Computed values

compound	space group	system	method	remark	specific surface energy [J/m²]
hexagonal RaAuBi	P-6m2	(11-22)-oriented surface	r2SCAN+rVV10	-	0.59
LiMgTa4O12	Pmmm	(100) surface, another cut	r²SCAN	may be polar	1.08
trigonal Li2SnCl6	P-31m	(10-11)-oriented surface	r2SCAN+rVV10	-	0.21
CuCoO2 delafossite	-	(01-12)-oriented surface, without spin polarization	r²SCAN	-	1.30
hexagonal Pd2P	P-62m	(11-21)-oriented surface	r²SCAN	-	0.69
rhombohedral LuInS2	R-3m	(0001)-oriented surface	r2SCAN+rVV10	-	0.21
Cs3SrSnCl7	I4mm	(100) surface	r2SCAN+rVV10	-	0.19
CsCl-type HfOs	-	(211)-oriented surface	r²SCAN	-	3.08